Q: What does PBEsol on r2SCAN+rVV10 geometries give for the short-circuited Pt/o-Hf<sub>0.5</sub>Zr<sub>0.5</sub>O<sub>2</sub>/Pt heterostructure (polar Pca2_1 phase, all layers (111)-oriented) (6 cation planes thick, ordered alloy, fcc Pt strained to fit the film, abrupt single-domain model, polarization counted from cubic fluorite, with 1/2 O added for each outermost cation at its top interface, polarized toward the top interface) (remark: the same calculation in HSE06 missed its lab check; an electrode reconstructed; the film became distorted at an interface)?
A: The electron Schottky barrier height with polarization pointing away from the interface is 2.32 eV, the Schottky barrier for electrons Φ<sub>Bn</sub> (P toward the contact) is 3.16 eV, the Φ<sub>p</sub> (P pointing away from the interface) is 1.75 eV and the hole Schottky barrier height with polarization pointing toward the interface is 0.91 eV.